We ran WC on orthorhombic LaTaO₄ (remark: doubtful: it includes the strain energy of another functional's geometry) and found that its E − E(Pbca) is -12.80 meV per atom.
We ran PBEsol on Gd2S3-type Sc₂O₃ and found that its E − E(Pbca) is 73.62 meV per atom.